Calculated properties

| formula | case | functional | remark | ¹¹⁵In nuclear quadrupole coupling constant (C_Q) [MHz] | asymmetry η$_Q$ of the quadrupole coupling tensor |
|---|---|---|---|---|---|
| indium zinc oxide (amorphous, 2 In per 1 Zn) | In atom (with a share of the trapped electrons; neighbours O at 2.07, 2.16, 2.23 and 2.24 Å; nearest metal In at 2.91 Å; 1.88 Å from the defect) at an O vacancy with one H 2.5 Å away (charge -1; as H on metal; the missing O was bonded to 4 In; the metals nearest to the vacant site are In at 1.6 Å, In at 1.9 Å, In at 2.4 Å, In at 2.6 Å and Zn at 3.6 Å) | HSE06 on r²SCAN geometries | such values missed their lab check, which had only other elements; a learned potential made the glass; it may ionize in a larger cell; metals trap two of the electrons, and in HSE06 such forms are almost never as stable as charge +1 | 196 | 0.77 |